PET-MAD-S 1.6 (machine-learned potential) run on ZnGeO3 ilmenite, -2.25% biaxial strain in the (11-20) plane, other dimensions held finished: elastic strain energy = 14.35 meV atom⁻¹, average of the two in-plane principal stresses (tension taken as positive) = -10.94 GPa
SevenNet-l3i5 (machine-learned potential) run on ferroelectric LiTaO3 [R3c], +1.12% shear strain between [0001] and [11-20] finished: elastic strain energy = 0.290 meV atom⁻¹, σ_shear = 0.758 GPa